First-principles data

With rev-vdW-DF2, we obtain for subsurface interstitial F under the Al-terminated RuAl(100) surface (the most weakly bound atom of an adsorbed layer of 9.8 F atoms/nm² (7 per cell), with the others left on the surface, most stable site up to 2.15 Å deep) (remark: this method missed its lab check on pure metals) an energy relative to F on the surface of 2.48 eV.

Calculations on subsurface interstitial F under the Si/Ti-terminated TiSi(210) surface (axes b < c < a, the most weakly bound atom of an adsorbed layer of 10.3 F atoms/nm² (10 per cell), with the others left on the surface, most stable site 2.15 to 4.3 Å deep) with r²SCAN+rVV10 on rescaled rev-vdW-DF2 geometries (remark: the same calculation in rev-vdW-DF2 missed its lab check on pure metals; reference state: metastable, as a structure with a displaced host atom lies lower) yield an energy relative to F on the surface of 2.52 eV.

With RPBE on rescaled rev-vdW-DF2 geometries, we obtain for interstitial F beneath the Ni-terminated (100) surface of δ-Ni₂Si (axes b < a < c, the most weakly bound atom of an adsorbed layer of 5.7 F atoms/nm² (3 per cell), with the others left on the surface, most stable site 2.15 to 4.3 Å deep) (remark: the same calculation in rev-vdW-DF2 missed its lab check on pure metals; metastable, as a structure with a displaced host atom lies over 1 eV lower) an energy relative to F on the surface of 4.44 eV.